Computed values

rev-vdW-DF2 gives the reaction RuCl2(CO)3* → RuCl(CO)3* + Cl* on Ru(0001) precovered with 3.9 CH3 per nm² (1.02 nm² cell) a ruthenium-chlorine distance in the activated complex (bond being broken) of 3.31 Å, a ν‡ (magnitude of the imaginary frequency, fixed slab) of 29 cm-1, a transition-state net Bader charge of the adsorbate of -1.30 e and a change in forward activation energy on including zero-point energy of -0.01 eV.